Relaxed structures from a DFT study of Ru(EtCp)2 adsorbed on fluorinated monoclinic ZrO2(-111), with 18.0 F per nm²

They can include metastable forms and reference structures, such as a clean host or a free molecule. Learned potentials proposed many of the starting structures, and made any amorphous part.

A slab (C14F48H18O48RuZr36), relaxed in r2SCAN+rVV10 with the first 48 atoms held:
165
Lattice="11.9703 0 0 -4.9808 11.1149 0 0 0 35" pbc="T T F"
F 9.416 1.998 5.005
F 3.769 5.708 5.004
F -1.879 9.416 5
F 6.556 1.361 5.582
F 0.907 5.067 5.582
F 7.224 8.771 5.582
F 2.499 2.95 5.812
F 8.819 6.657 5.812
F 3.168 10.36 5.813
F -0.054 2.424 5.918
F 6.268 6.127 5.92
F 0.618 9.832 5.919
F 1.662 0.015 6.116
F 7.983 3.722 6.116
F 2.332 7.427 6.116
F 10.669 0.321 6.457
F 5.018 4.027 6.457
F -0.633 7.733 6.457
Zr 9.733 2.516 6.792
Zr 4.082 6.221 6.792
Zr -1.568 9.925 6.79
O 4.276 0.652 6.855
O -1.375 4.358 6.854
O 4.945 8.062 6.856
Zr 6.382 0.217 7.083
Zr 0.731 3.923 7.081
Zr 7.05 7.628 7.082
Zr 3.832 2.529 7.253
Zr -1.818 6.235 7.253
Zr 4.502 9.94 7.253
F 8.421 0.907 7.529
F 2.77 4.612 7.528
F -2.88 8.319 7.529
Zr 0.495 0.382 7.725
Zr 6.815 4.087 7.724
Zr 1.165 7.793 7.724
F 1.828 2.098 7.913
F 8.149 5.802 7.914
F 2.499 9.507 7.915
O 5.924 2.207 7.965
O 0.273 5.912 7.965
O 6.593 9.617 7.966
O -0.662 2.122 8.224
O 5.658 5.827 8.225
O 0.008 9.533 8.225
O 8.57 3.279 8.473
O 2.92 6.984 8.473
O -2.73 10.69 8.473
O 3.851 2.966 9.2
O -1.799 6.669 9.2
O 4.522 10.377 9.198
O 6.654 0.243 9.511
O 1.008 3.946 9.516
O 7.327 7.65 9.513
O 0.224 0.289 9.84
O 6.544 3.995 9.84
O 0.894 7.699 9.839
Zr 5.556 2.021 10.126
Zr -0.091 5.725 10.127
Zr 6.226 9.43 10.127
O 4.252 0.461 10.316
Zr -0.283 2.362 10.337
O -1.397 4.167 10.311
Zr 6.038 6.067 10.336
O 4.921 7.872 10.305
Zr 0.385 9.773 10.335
Zr 8.607 3.542 10.543
Zr 2.957 7.246 10.543
Zr -2.694 10.948 10.543
O 9.722 1.738 10.564
O 4.073 5.442 10.569
O -1.581 9.145 10.561
Zr 8.42 0.18 10.747
Zr 2.769 3.884 10.755
Zr -2.881 7.587 10.752
O 1.781 1.905 11.037
O 8.101 5.613 11.037
O 2.445 9.323 11.03
O 7.32 1.96 11.366
O 1.673 5.664 11.369
O -3.982 9.367 11.367
O 4.473 2.931 11.688
O -1.168 6.644 11.685
O 5.143 10.346 11.683
O -0.254 2.615 12.406
O 6.075 6.338 12.404
O 0.407 10.014 12.407
O 2.663 0.07 12.659
O 8.992 3.788 12.653
O 3.348 7.515 12.651
O 2.396 3.687 12.912
O -3.246 7.399 12.907
O 3.067 11.107 12.902
F 0.178 0.097 12.971
F 6.499 3.813 12.951
F 0.862 7.501 12.985
Zr 1.511 1.811 13.147
Zr 7.837 5.521 13.15
Zr 2.182 9.232 13.142
F 5.559 1.263 13.345
F 6.224 8.697 13.349
F -0.095 4.98 13.357
Zr 4.499 3.364 13.629
Zr -1.15 7.072 13.629
Zr 5.161 10.777 13.628
Zr 7.593 1.975 13.795
Zr 1.945 5.665 13.817
Zr -3.705 9.384 13.802
O 9.701 1.544 14.017
O 4.052 5.247 13.981
O -1.599 8.948 14.033
Zr -1.41 3.383 14.097
Zr 4.909 7.094 14.079
Zr -0.742 10.79 14.098
F 3.312 1.857 14.414
F -2.341 5.58 14.428
F 3.964 9.293 14.433
F 0.347 2.18 14.759
F 6.655 5.866 14.754
F 1.022 9.595 14.76
F 5.878 2.919 15.037
F 8.393 3.479 14.957
F 2.767 7.151 14.977
F -2.909 10.873 14.976
F 0.187 6.641 15.074
F 6.506 10.352 15.066
F 7.447 0.825 15.299
F 1.766 4.515 15.304
F 8.092 8.228 15.295
F 4.568 0.197 15.887
F -1.103 3.882 15.894
F 5.278 7.644 15.851
H 5.073 4.991 16.496
H 3.99 2.487 16.762
H 9.15 5.303 17.209
H 8.047 3.161 17.269
H 7.495 5.921 17.303
C 4.562 4.591 17.359
C 3.999 3.28 17.494
H 3.254 7.578 17.585
C 8.467 5.918 17.8
H 8.85 6.94 17.8
H 6.874 0.945 18.244
C 7.683 3.031 18.275
H 5.614 7.008 18.269
C 4.408 5.288 18.603
C 3.586 7.656 18.621
C 7.063 1.854 18.794
C 3.491 3.163 18.823
H 3.868 8.693 18.81
Ru 5.648 3.511 18.883
C 4.762 6.712 18.886
H 3.006 2.293 19.238
C 8.348 5.383 19.223
C 7.73 4.022 19.31
H 2.738 7.41 19.264
C 3.746 4.392 19.502
H 9.346 5.346 19.677
H 7.761 6.075 19.834
H 5.077 6.801 19.93
C 6.724 2.105 20.158
C 7.132 3.437 20.474
H 3.482 4.618 20.524
H 6.241 1.412 20.83
H 7.017 3.927 21.43
